At the PBE+D3(BJ) level, VTaS5 (Pmm2, No. 25) (sheared by +1.5% between the [100] and [010] axes) shows a mean distance to the nearest neighbour of 2.237 Å, a shortest distance from Ta to its first shell of neighbours of 2.342 Å and a longest distance from Ta to its first shell of neighbours of 2.395 Å.

At the PBE level, V2CaO6 (Fm-3m, No. 225) (cell parameters taken from CaTa2O6) shows a mean distance to the nearest neighbour of 2.075 Å and a mean distance from the V site to its 6 nearest neighbours of 1.984 Å.

According to PBE+D3(BJ), WTaS4 (P-6m2, No. 187) (+2% biaxial strain in (0001), no Poisson relaxation) has a mean distance to the nearest neighbour of 2.451 Å, a shortest distance from W to its first shell of neighbours of 2.437 Å and a longest distance from W to its first shell of neighbours of 2.437 Å.

At the PBEsol level, Ga2AlAs3 (Imm2) (+3% uniaxial strain along [010], other dimensions held) shows a mean distance to the nearest neighbour of 2.476 Å, a shortest distance from As to its first shell of neighbours of 2.471 Å and a longest distance from As to its first shell of neighbours of 2.503 Å.

At the PBE level, GaCoMn2N (P4/mmm, No. 123) (sheared by +6.75% between the [100] and [001] axes) shows a mean distance to the nearest neighbour of 2.024 Å, a shortest distance from Ga to its first shell of neighbours of 2.584 Å and a longest distance from Ga to its first shell of neighbours of 2.764 Å.

At the PBEsol level, ordered Cd0.8Zn0.2Te (Cm, No. 8) (-1.5% biaxial strain in (001), no Poisson relaxation) shows a mean distance to the nearest neighbour of 2.704 Å, a shortest distance from Zn to its first shell of neighbours of 2.602 Å and a longest distance from Zn to its first shell of neighbours of 2.634 Å.

According to r2SCAN, W2Mo (Fmmm) (+1.5% uniaxial strain along [010], other dimensions held) has a mean distance to the nearest neighbour of 2.743 Å, a shortest distance from W to its first shell of neighbours of 2.743 Å and a longest distance from W to its first shell of neighbours of 2.769 Å.

At the PBE level, Ta2YLuO8 (P2, No. 3) (cell parameters taken from LuScTa2O8) shows a mean distance to the nearest neighbour of 1.966 Å and a mean distance from the Y site to its 6 nearest neighbours of 2.256 Å.

According to PBEsol, YGaN2 (P3m1) (on the lattice of ScGaN2) has a mean distance to the nearest neighbour of 1.943 Å and a mean distance from the Y site to its 4 nearest neighbours of 2.110 Å.

According to PBEsol, tetragonal YOCl (cell parameters taken from PrOCl) has a mean distance to the nearest neighbour of 2.554 Å and a mean distance from the Y site to its 4 nearest neighbours of 2.261 Å.

According to PBE, CaSi (Cmcm, No. 63) (cell parameters taken from SrSi) has a mean distance to the nearest neighbour of 2.885 Å and a mean distance from the Ca site to its 15 nearest neighbours of 3.657 Å.

At the PBE+D3(BJ) level, ZrCl4 (P2/c, No. 13) (remark: doubtful) shows a mean distance to the nearest neighbour of 2.395 Å.

According to PBE, FeMoAs2 (Pmn21) (-4.5% biaxial strain in the (100) plane, other dimensions held) has a mean distance to the nearest neighbour of 2.401 Å, a shortest distance from Mo to its first shell of neighbours of 2.389 Å and a longest distance from Mo to its first shell of neighbours of 2.522 Å.

At the PBE+D3(BJ) level, tsumoite (BiTe) (sheared by +1.5% between the [0001] and [1-100] axes) shows a mean distance to the nearest neighbour of 3.090 Å, a shortest distance from Bi to its first shell of neighbours of 3.055 Å and a longest distance from Bi to its first shell of neighbours of 3.253 Å.

At the PBE level, alpha-MoSi2 (under uniaxial strain of +1.6% in the [110] direction, other dimensions fixed) shows a mean distance to the nearest neighbour of 2.602 Å, a shortest distance from Si to its first shell of neighbours of 2.594 Å and a longest distance from Si to its first shell of neighbours of 2.673 Å.

At the PBE level, CoPt (Pm-3m) (on the lattice of CoTi) shows a mean distance to the nearest neighbour of 2.585 Å and a mean distance from the Pt site to its 8 nearest neighbours of 2.585 Å.